First-principles data

| Formula | System | Method | Remark | Result |
|---|---|---|---|---|
| gaseous tantalum pentafluoride (TaF5) | Ta atom (bonded to 5 F), isolated molecular species | RPBE ΔSCF on r2SCAN+rVV10 geometries | its lab check passed, but lacked some of these elements; its calibration, in a metal, may not carry over; less sure for a transition metal in a compound | binding energy E_b of the tantalum 4f7/2 level with respect to the vacuum level on a scale anchored to one measured peak 35.33 eV |
| polar orthorhombic ZrO₂ (space group Pca2_1) with 6.25% of the cations replaced by Ga and 6.25% by Nb | unstressed, one Zr₂₈Ga₂Nb₂O₆₄ SQS, uniform polarization inversion, SA-type oxygen displacement across the cation planes, Pbcm structure on the path | HSE06 on r2SCAN+rVV10 geometries | - | calculated band gap (at the transition state) 4.80 eV |
| bcc W(110)/melt-quenched W₅Si₃/bcc W(110) junction with a W₅Si₃ thickness of about 10 Å | lowest-energy of 3 small samples, layers listed bottom to top, close-packed rows parallel | DFT (r2SCAN) | this method missed its lab check; a learned potential made the glass; the film has at least partly crystallized; it has moments that may be an artifact | rigid work of separation at the weakest rigid cut 5.00 J/m²; relaxed work of separation at the weakest rigid cut 3.88 J/m²; rigid W_sep at the lower W/W₅Si₃ interface 6.37 J/m²; unrelaxed separation work between the W₅Si₃ and the overlying W 5.80 J/m² |
| m-HfO₂ | defect pair of a Zr atom occupying a Hf lattice site and an O vacancy, O sublattice position coordinated by 3 Hf atoms, mean separation 2.08 Å, total spin magnetization 1 μB (charge state +1), 0 μB (charge state 0), metastable state of the 0 defect | DD-r2SCAN | such values missed their lab check | free-to-bound emission linewidth at 0 K (electron capture in charge state +1) 0.47 eV |
| SiO₂ | Si primary knock-on atom (PKA), α-quartz structure, bonded to 4 O, 180-atom cell at 0 K, kicked about 3° off the line of one of its bonds, away from that neighbour, 66° from pointing at a bonded neighbour, 68° from the c axis, on a line that passes 1.4 Å from the Si atom 4.7 Å ahead, one trajectory after a recoil of 39.1 eV | r2SCAN molecular dynamics | - | distance of the primary knock-on atom (PKA) from its initial position at 37.21 fs 4.04 Å; distance of the primary knock-on atom (PKA) from its initial position at 55.77 fs 4.61 Å; distance of the primary knock-on atom (PKA) from its initial position at 81.69 fs 5.11 Å; distance of the primary knock-on atom (PKA) from its initial position at 123.84 fs 5.11 Å; distance of the primary knock-on atom (PKA) from its initial position at 186.12 fs 4.48 Å; distance of the primary knock-on atom (PKA) from its initial position at 276.51 fs 3.60 Å |
| amorphous InGaZnO4 | O atom (bonded to 1 In and 2 Zn; to 1 In and 3 Zn without the defect; 1.77 Å from the defect) at an O vacancy holding two H (charge +2; as one H on metal and a hydroxyl; the missing O was bonded to 3 In and 1 Ga; nearest metals In at 2.1 Å, In at 2.2 Å, Ga at 2.3 Å, In at 2.4 Å and Ga at 3.4 Å) | LAK on r2SCAN geometries | such values missed their lab check; a learned potential made the glass | C_Q (e²qQ/h) of ¹⁷O 3.60 MHz |
| H-terminated Si(110) (one H per surface Si atom) | etch step (*Si)(*SiH)2SiH + HF(g) + HF(g) → (*Si)(*SiH)2SiF + HF(g) + H2(g) (HF replacing H, with a second HF as the proton's relay), A_cell = 1.25 nm² | transition-state theory on rev-vdW-DF2//r2SCAN+rVV10 | r2SCAN+rVV10 missed its lab check on barriers | log₁₀[k(25 °C)/s⁻¹] for reaction from the adsorbed complex -6.3; log₁₀[k(250 °C)/s⁻¹] for reaction from the adsorbed complex 1.1; log₁₀[k(600 °C)/s⁻¹] for reaction from the adsorbed complex 5.0 |
| Bi adatom on free-standing N-doped monovacancy graphene, with the 3 atoms around the C vacancy replaced by N | - | HSE06+rVV10 on r2SCAN+rVV10 geometries | the same calculation in r2SCAN+rVV10 missed its lab check | binding energy at the global-minimum site with respect to the free atom, positive if bound 2.07 eV; saddle-point energy for passing through, measured from the free-atom limit 3.75 eV; most favorable site energy, adatom on the perfect sheet as reference -1.87 eV; energy at the top of the pass-through path measured from the adatom state on the pristine monolayer 3.94 eV |
| a-In–Ga–Zn–O with cation ratio In:Ga:Zn = 1:1:2 | O atom (neighbours Zn at 1.94 Å (which has 4 O), In at 2.13 Å (5 O), In at 2.27 Å (4 O), In at 2.38 Å (5 O); 3.78 Å from the defect) at an O vacancy (charge 0; the missing O was bonded to 2 In and 1 Ga; nearest metals In at 2.0 Å, In at 2.4 Å, Ga at 2.6 Å, Zn at 3.1 Å and In at 3.8 Å), spectral broadening 1 eV, measured ZnO peak used as the energy calibration standard | r2SCAN with half a core hole | not checked against measurements; a learned potential made the glass | X-ray absorption cross-section σ at O K-edge peak 1 of 4 0.93 Mb; O K-edge XAS intensity at the top of peak 2 of 4 (as a cross section) 0.80 Mb; O K-edge XAS peak height (absolute cross section, 3rd of 4 peaks) 1.03 Mb; oxygen K-edge X-ray absorption cross section at peak 4 of 4 0.39 Mb |
| atomic N adsorbed on bare α-MoO3(010) | coverage 0.77 per nm², reacted: NO (with O from the surface, on Mo) | HSE06-D3//r2SCAN+rVV10 | not checked against measurements; other products may be lower | adsorption energy of the reacted state relative to the gas-phase molecule (negative if exothermic) -2.90 eV |
| gaseous NiF(acac) | name: (acetylacetonato)fluoronickel | ωB97M-V//ωB97X-D3(BJ) | - | E(anion//anion) − E(anion//neutral) -0.34 eV |
| bare cubic TaN(100), distorted | surface Ta atom (bonded to 5 N, and to O of the adsorbate; 0.6 Å below the adsorbate-free surface's top heavy atom) beside reacted acetic acid (split into C2H3O (on Ta) and OH (on Ta)), coverage 0.65 per nm² | RPBE ΔSCF on r2SCAN+rVV10 geometries | its lab check passed, but had no case like this; the thin slab distorts; the surface is metastable, as it has a lower form; the slab is probably too thin, so it may be 0.4 eV off; its calibration, in a metal, may not carry over; other products may be lower | Ta 4f7/2 core-electron binding energy (CEBE) from E_F on a scale anchored to one measured line 23.74 eV |
| bare α-Al2O3(0001) | Cl atom (bonded to Si; one of 2 alike) of intact adsorbed SiHCl3, coverage 0.73 per nm² | r2SCAN+rVV10 | at best metastable, as a reacted form is lower; a bond of the surface opens | r(Cl-Si) 2.05 Å; Δz above the uppermost heavy atom of the adsorbate-free surface 3.2 Å |
| CH₃CHCH₂ adsorbate on Al-terminated γ-TiAl (110) | - | rev-vdW-DF2 | - | ΔE_ZPE,ads 0.02 eV; net atoms-in-molecules (AIM) charge of the adsorbate -0.07 e; adsorbate-induced work function change, one adsorbate per 1.37 nm² -0.37 eV; ω_max of the adsorbate (harmonic) 3123 cm⁻¹ |
| a shorted capacitor of tetragonal (P4mm) KNbO3 (001) between Rh-ended RhAl(001) electrodes | 17 cation planes thick, ending in KO, CsCl-type RhAl strained to fit the film, abrupt single-domain model | LDA on r2SCAN+rVV10 geometries | the same calculation in HSE06 missed its lab check; the electrode is strained by up to 5.6%; carriers spilled into the film in r2SCAN+rVV10, so barriers and fields reflect a pinned band edge, not the interface | φ_Bn at the interface where P points from the electrode into the film 0.66 eV; Schottky barrier for electrons Φ_Bn (P toward the contact) -0.12 eV; hole Schottky barrier height with polarization pointing away from the interface 0.86 eV; hole Schottky barrier height with polarization pointing toward the interface 1.63 eV |
| gaseous CuCl(NMe3) | name: chloro(trimethylamine)copper | binary-encounter-Bethe (BEB) theory on Hartree-Fock orbitals with an ωB97M-V threshold | not checked against measurements; its ionization threshold is unsure; Hartree-Fock's electronic state may differ from DFT's | maximum total electron-impact ionization cross section 16.2 Å²; electron energy E_max at peak ionization cross section 84 eV |
| Al vacancy on the Ca-terminated (311) surface of C15 Al₂Ca | lowest-energy termination, no surface reconstruction | DFT (r2SCAN) | not checked against measurements; this ideal face wouldn't be stable in equilibrium | attempt frequency ν_0 (Vineyard) along [01̄1] 53 THz; magnitude of the imaginary frequency at the saddle point, along [01̄1] 3.8 THz |
| gaseous Mo(MeCp)(CO)2 | name: dicarbonyl(methylcyclopentadienyl)molybdenum | ωB97M-V//ωB97X-D3(BJ) | not checked against measurements | vertical electron affinity 1.26 eV; adiabatic electron affinity 1.43 eV; E(neutral) − E(anion) at the anion's equilibrium geometry 1.80 eV |
| TaI₂ adspecies on the Si termination of TaSi₂(101̄2) | - | r2SCAN+rVV10//rev-vdW-DF2 | the same calculation in rev-vdW-DF2 missed its lab check; the surface itself rearranges | formation energy with Ta(s), HI(g) and H₂(g) as reference states -3.52 eV |
| clean ruthenium (0001) surface | reaction MoCl5 → MoCl4* + Cl* at a full inhibitor layer of butanal (bound by butanal → C4H7O* + ½ H2; 3.8 per nm²), A = 1.57 nm², P = 10 Pa | transition-state theory on r2SCAN+rVV10 | not checked against measurements; a higher saddle may lie on the way; from a constrained structure, not a true saddle; the adsorbed precursor is ionized, so this holds only at about one per cell; the inhibitors move aside, over an unknown barrier; the top may be a constrained point on the way into the layer; with estimated vibrations | log10 A (s⁻¹), reaction from the adsorbed state, 400 °C 12.2; log10 of the forward rate constant from the adsorbed state (s⁻¹) at 400 °C 11.4 |
| β-Si₃N₄ | Sb atom occupying a N lattice site, charge 0, on the N site with 3 Si at 1.73 to 1.74 Å, atom: Sb with 4 Si at 2.34 to 2.91 Å and 4 N at 2.83 to 2.88 Å, part of the defect | PBEsol ΔSCF on r2SCAN geometries | such values missed their lab check, which had only other elements | ΔE_B(Sb 3d) relative to Sb_Si (q = +1) -4.11 eV |
| HCN* → CH* + N* on Al/Sc-terminated Al₃Sc(111) | - | harmonic transition-state theory on optB88-vdW//rev-vdW-DF2 | the same calculation in rev-vdW-DF2 missed its lab check on barriers | log10 of the forward rate constant in s⁻¹ at 200 °C 8.0; log10 of the forward rate constant in s⁻¹ at 300 °C 9.0; log10 of the forward rate constant in s⁻¹ at 400 °C 9.6; 300 °C reverse rate constant per site at unit coverages, log10(k/s⁻¹) 3.0; log10 of the probability of reaction per surface impingement from the gas at 300 °C 0.0 |
| the reactant complex of the gas-phase oxidative addition Rh(Me-amd)(CO)2 + HCl → RhH(Me-amd)Cl(CO)2 | singlet; Me-amd: N,N'-dimethylacetamidinate | ωB97X-D3(BJ) | - | ΔS with respect to the free reactants at 298 K and 1 bar -134.5 J/(mol K); sum of Hirshfeld atomic charges Σq over the fragment from reactant 1 0.09 e |
| a-Ta₂O₅ (4.7 OH/nm²) | reaction O-H* + MoCl5 → O-MoCl4* + HCl at a full inhibitor layer of acetic acid (bound by AcOH + OH* → C2H3O2* + H2O; 3.9 per nm²), less one molecule per cell,, A = 1.27 nm², P = 10 Pa | transition-state theory on r2SCAN+rVV10 | not checked against measurements; one patch of a glass that a learned potential made; the slab has a lower form; with estimated vibrations | log10 of the site-normalised net rate (s⁻¹) at 250 °C, parallel reactions not considered 2.1; log10 of the site-normalised net rate (s⁻¹) at 400 °C, parallel reactions not considered 3.8; log10 of the site-normalised net rate (s⁻¹) at 550 °C, parallel reactions not considered 3.4 |
| P-4m2 phase of Si₃Ge with tellurium substituted for 6.25% of its germanium atoms (7.5×10²⁰ dopants per cm³) | non-SOC calculation, ordered alloy host at its undoped r2SCAN lattice constants, periodic neutral impurity array | DFT (r2SCAN) | not checked against measurements | E_V(doped) − E_V(undoped) with the host cores aligned -0.089 eV; valence-band-edge spectral weight after doping 98 %; tellurium character of the valence band edge 2.6 %; shift of the conduction band minimum on doping, referenced to the host atomic cores -0.314 eV; spectral weight P_Km(k) of the conduction band edge state 81 %; fraction of the conduction band edge state on tellurium 8.1 % |
| Au adatom on freestanding 1L-WS₂ (2H, biaxial strain ε = +4%) | - | hybrid DFT (HSE06) | such sites, shapes and spins missed their lab check | perpendicular height of the Au atom above the sheet's outermost atomic plane for q = 0 2.38 Å; Bader charge of the Au atom in charge state 0 -0.07 e |
| monoclinic (P21/c) ZrO2 with Sn on 6.25% of the cation sites and uncompensated vacancies on 3.12% of the O sites | stress-free, one quasi-random Zr30Sn2O62 cell | hybrid DFT (HSE06) | not checked against measurements | shortest pseudocubic lattice parameter 5.126 Å; second-longest pseudocubic lattice parameter 5.210 Å; longest pseudocubic lattice constant 5.326 Å |
| gaseous (SiCl3)2O | name: hexachlorodisiloxane | B2GP-PLYP-D3(BJ)//ωB97X-D3(BJ) | not checked against measurements | E(neutral) − E(anion) at the anion's equilibrium geometry 3.02 eV |
| uncovered (111) face of CoSi₂ with a terminal silicon–cobalt–silicon trilayer | Cl atom (bonded to Ta; Cl-Ta 2.36 Å) of intact adsorbed TaCl5, surface coverage 0.91 nm⁻² | r2SCAN ΔSCF on r2SCAN+rVV10 geometries | its lab check passed, but had no case like this; at best metastable, as a reacted form is lower; a charge-transfer final state, so the main line may lie higher | Cl 2p3/2 core-electron binding energy (CEBE) from E_F on a scale anchored to one measured line 197.72 eV |
| reaction InFBr₂(g) + e⁻ → InBr₂(g) + F⁻(g) | - | B2GP-PLYP-D3(BJ)//ωB97X-D3(BJ) | not checked against measurements | thermodynamic energy threshold E_thr at 0 K 1.03 eV |
| clean tungsten (110) surface | reaction HfCl4 → HfCl3* + Cl* at a full inhibitor layer of butanoic acid (bound by nPrCOOH → C4H7O* + O* + ½ H2; 4.0 per nm²), A = 1.48 nm², P = 10 Pa | transition-state theory on r2SCAN+rVV10 | not checked against measurements; a lower path may exist; from a constrained structure, not a true saddle; the inhibitors move aside, over an unknown barrier; the product can fall back, so it assumes a further step that takes 1 s; the top may be a constrained point on the way into the layer; with estimated vibrations | log10 of the site-normalised net rate (s⁻¹) at 150 °C, parallel reactions not considered -2.9; log10 of the site-normalised net rate (s⁻¹) at 250 °C, parallel reactions not considered -3.9; log10 of the site-normalised net rate (s⁻¹) at 350 °C, parallel reactions not considered -5.5 |
| interstitial C at the coincidence interface of NiAl(110) with Si-terminated 3C-SiC(111) | one solute atom per 1.16 nm², matched at 10:14 surface cells, rotated by 10.9°, SiC strained by 1.4% and -0.6% | DFT (r2SCAN) | not checked against measurements; an idealized interface, with no sites tried inside the SiC; includes a transfer of charge that parted faces wouldn't have | E_seg,FS (interstitial site in bulk NiAl, solute on the SiC fracture surface, negative if favourable) -2.66 eV |